When w-Al0.75Sc0.25N:Y with Y at 4.17% of cation sites (fully relaxed, single Al34Sc12Y2N48 SQS) is calculated with LDA (remark: the same calculation in r2SCAN+rVV10 missed its lab check), the high-frequency dielectric constant perpendicular to the c axis is 5.30 and the high-frequency dielectric constant parallel to the c axis is 5.53. When an O atom (bonded to 1 In and 2 Zn; 3.73 Å from the defect) at an O vacancy (charge 0; the missing O was bonded to 1 In and 2 Zn; nearest metals In at 1.7 Å, Zn at 1.7 Å, Zn at 2.6 Å, In at 3.5 Å and In at 3.6 Å) in non-crystalline In-Zn oxide of metal composition In:Zn = 5:1 is calculated with HSE06 on r²SCAN geometries (remark: such values missed their lab check; a learned potential made the glass), the electric quadrupole coupling constant C_Q of the O-17 nucleus is 4.98 MHz. When CH3CH2CHC* dissociation to CH3CHCHC* + H* at the (111) surface of iridium is calculated with rev-vdW-DF2, the length of the breaking C-H bond in the transition state is 1.50 Å, the transition-state imaginary-mode wavenumber with immobile slab atoms, sign dropped is 748 cm⁻¹, the Bader charge on the adsorbate in the transition state (net) is -0.25 e and the zero-point energy correction to the forward activation energy is -0.14 eV. When dissociative electron ionisation of an isolated MoClBr3 molecule giving neutral MoBr3, Cl⁺ and 2 outgoing electrons is calculated with r²SCAN-D4//ωB97X-D3(BJ) (remark: not checked against measurements), the thermochemical reaction threshold ΔE(0 K) is 16.73 eV.